First-principles data

## (010) B4PAs2Sb surface (Cm, no. 8), 8.5 Å film
HISS+SOC results
electron affinity: 4.41 eV

## (100) arsenopyrite-type rhodium diphosphide surface, 15.8 Å film
PBEsol results
electron affinity: 5.16 eV

## (100) CsKPdH4 surface (I-4m2, no. 119), 12.1 Å film
AM05 results
electron affinity: 1.36 eV

## (110) SrSbS2I surface (P21/m, no. 11), 12.6 Å film
SOGGA results
electron affinity: 3.96 eV

## (100) K2HOCl surface (P21/m, no. 11), 12.1 Å film
HSE06 results
electron affinity: 0.69 eV

## InGeS3 (C2/m, no. 12), isolated sheet, 1 layer
rVV10 results
electron affinity: 5.06 eV

## (001) cesium tetrafluoroborate surface (Pnma, no. 62), 11.5 Å film
HISS results
electron affinity: 0.63 eV

## (100) magnesium sulfate surface (I-4, no. 82), 13.1 Å film
r2SCAN results
electron affinity: 3.02 eV

## Ge2STe (Pmc21), sheet, 1 layer
LDA results
electron affinity: 3.71 eV

## KNa2Sb, (110)-oriented film, about 8 Å thick
r2SCAN results
electron affinity: 2.80 eV

## (010) AgBi2S3Cl surface (P21/m, no. 11), 9.9 Å film
LDA results
electron affinity: 4.24 eV

## (10-11) SrCu2Se2 surface (P-3m1, no. 164), 9.5 Å film
WC results
electron affinity: 2.99 eV

## (11-20) In2Al3P5 surface (R3m, no. 160), 8.0 Å film
HSE06 results
electron affinity: 3.96 eV

## YHBrI, neutral Y vacancy in a sheet, 36-atom cell
r2SCAN results
remark: doubtful
electron affinity: 5.19 eV

## PBr5 (Pbcm), (001) surface, 8.4 Å film
r2SCAN results
electron affinity: 4.31 eV

## HfSeTe (C2/m, no. 12), isolated sheet, 3 layers
r2SCAN+D3(BJ) results
electron affinity: 4.88 eV

## (110) AgInHfS3 surface (Cmcm, no. 63), 7.0 Å film
MS0 results
electron affinity: 4.03 eV

## BaZnOS (Pca21), (100) surface, 15.6 Å film
r2SCAN results
electron affinity: 2.04 eV

## (11-20) RbMgCrBr6 surface (P312, no. 149), 13.3 Å film
r2SCAN+rVV10 results
electron affinity: 5.36 eV

## LuAgTe2 (P-3m1), (10-10) surface, 11.1 Å film
r2SCAN results
electron affinity: 4.20 eV

## (10-10) NaICl2 surface (P63/mmc, no. 194), 15.2 Å film
PBEsol results
electron affinity: 4.70 eV

## (110) zinc-blende ZnPo surface, 6.7 Å film
optB86b-vdW results
electron affinity: 3.98 eV

## (010) Ca2PbSnO6 surface (P21/c, no. 14), 8.7 Å film
HSE06 results
electron affinity: 4.79 eV

## (11-20) CdInSbSe surface (R3m, no. 160), 11.2 Å film
r2SCAN results
electron affinity: 4.00 eV

## (110) BaAg3Sb2 surface (C2/m, no. 12), 4.4 Å film
HISS results
electron affinity: 3.06 eV

## Rb2NaRhBr6 (P-3m1), (11-20) surface, 11.0 Å film
mBEEF results
electron affinity: 4.40 eV

## In3GaSe3S, Zn substituting for Ga in a sheet, 1 in 4
PBEsol results
remark: doubtful
electron affinity: 5.56 eV

## CsRbCaCl4, (100)-oriented film, about 8 Å thick
r2SCAN results
electron affinity: 0.90 eV

## (010) Na2HgF4 surface (C2/m, no. 12), 8.5 Å film
PBEsol results
electron affinity: 3.88 eV

## WMoSSe3 (P21/m), sheet, 2 layers
r2SCAN+D3(BJ) results
electron affinity: 3.74 eV

## (010) tellurium surface (P212121, no. 19), 4.2 Å film
r2SCAN results
electron affinity: 3.99 eV
experiment: Te (P3121): electron affinity 4.6 eV

## (010) RhAsTe surface (Pca21, no. 29), 12.3 Å film
HSEsol results
electron affinity: 4.53 eV